- gaseous Zn(NHMe), name: (methylamido)zinc: G0W0@ωB97X-D3(BJ)//ωB97X-D3(BJ) (remark: not checked against measurements) binding energy of occupied level 7, counted from the highest, with levels of like energy grouped 14.5 eV, binding energy of occupied level 8, counted from the highest, with levels of like energy grouped 15.3 eV, binding energy of occupied level 9, counted from the highest, with levels of like energy grouped 16.9 eV, binding energy of occupied level 10, counted from the highest, with levels of like energy grouped 17.1 eV, binding energy of occupied level 11, counted from the highest, with levels of like energy grouped 21.2 eV, binding energy of occupied level 12, counted from the highest, with levels of like energy grouped 26.2 eV
- gaseous THF, name: tetrahydrofuran: G0W0@ωB97X-D3(BJ)//ωB97X-D3(BJ) binding energy of occupied level 7, counted from the highest, with levels of like energy grouped 16.8 eV, binding energy of occupied level 8, counted from the highest, with levels of like energy grouped 17.1 eV, binding energy of occupied level 9, counted from the highest, with levels of like energy grouped 19.8 eV, binding energy of occupied level 10, counted from the highest, with levels of like energy grouped 19.9 eV
- gaseous GeFCl3, name: trichlorofluorogermane: G0W0@ωB97X-D3(BJ)//ωB97X-D3(BJ) (remark: not checked against measurements) binding energy of occupied level 7, counted from the highest, with levels of like energy grouped 25.9 eV, binding energy of occupied level 8, counted from the highest, with levels of like energy grouped 27.1 eV, binding energy of occupied level 9, counted from the highest, with levels of like energy grouped 37.0 eV
- gaseous Ti(OtBu)4, name: tetrakis(tert-butoxo)titanium: G0W0@ωB97X-D3(BJ)//ωB97X-D3(BJ) (remark: not checked against measurements) binding energy of occupied level 7, counted from the highest, with levels of like energy grouped 12.5 eV, binding energy of occupied level 8, counted from the highest, with levels of like energy grouped 13.0 eV, binding energy of occupied level 9, counted from the highest, with levels of like energy grouped 13.0 eV, binding energy of occupied level 10, counted from the highest, with levels of like energy grouped 13.2 eV, binding energy of occupied level 11, counted from the highest, with levels of like energy grouped 13.9 eV, binding energy of occupied level 12, counted from the highest, with levels of like energy grouped 14.0 eV
- gaseous Sn(nBu)Cl2, name: butyldichlorotin: G0W0@ωB97X-D3(BJ)//ωB97X-D3(BJ) (remark: not checked against measurements) binding energy of occupied level 7, counted from the highest, with levels of like energy grouped 12.0 eV, binding energy of occupied level 8, counted from the highest, with levels of like energy grouped 12.2 eV, binding energy of occupied level 9, counted from the highest, with levels of like energy grouped 12.2 eV, binding energy of occupied level 10, counted from the highest, with levels of like energy grouped 12.7 eV, binding energy of occupied level 11, counted from the highest, with levels of like energy grouped 12.7 eV, binding energy of occupied level 12, counted from the highest, with levels of like energy grouped 14.0 eV
- gaseous VCl3(NHMe), name: trichloro(methylamido)vanadium: G0W0@ωB97X-D3(BJ)//ωB97X-D3(BJ) (remark: not checked against measurements) binding energy of occupied level 7, counted from the highest, with levels of like energy grouped 12.3 eV, binding energy of occupied level 8, counted from the highest, with levels of like energy grouped 12.5 eV, binding energy of occupied level 9, counted from the highest, with levels of like energy grouped 12.6 eV, binding energy of occupied level 10, counted from the highest, with levels of like energy grouped 12.6 eV, binding energy of occupied level 11, counted from the highest, with levels of like energy grouped 12.9 eV, binding energy of occupied level 12, counted from the highest, with levels of like energy grouped 13.4 eV
- gaseous CH2FCN, name: fluoroacetonitrile: G0W0@ωB97X-D3(BJ)//ωB97X-D3(BJ) binding energy of occupied level 7, counted from the highest, with levels of like energy grouped 18.7 eV, binding energy of occupied level 8, counted from the highest, with levels of like energy grouped 19.5 eV
- gaseous Rh(NO), name: nitrosylrhodium: G0W0@ωB97X-D3(BJ)//ωB97X-D3(BJ) (remark: not checked against measurements) binding energy of occupied level 7, counted from the highest, with levels of like energy grouped 35.9 eV